We ran RPA@PBEsol on r2SCAN+rVV10 geometries on a bilayer of WSSe (Se-W-S from the bottom) on WSSe (S-W-Se from the bottom) midway between AbA BcB and AbA CaC stacking (at +2% biaxial strain, sites lettered from the bottom, anions in capitals) (remark: not checked against measurements; sensitive to the layer spacing, which this method didn't relax) and found that its ΔE relative to AbA BcB stacking is 13.38 meV per unit cell.
We ran HSE06-D3(BJ) on r2SCAN+rVV10 geometries on a bilayer of H-WSTe (S-W-Te from the bottom) on H-WSTe (Te-W-S from the bottom) midway between AbA BcB and AbA CaC stacking (sites lettered from the bottom, anions in capitals) (remark: not checked against measurements; sensitive to the layer spacing, which this method didn't relax) and found that its ΔE relative to AbA BcB stacking is 30.43 meV per unit cell.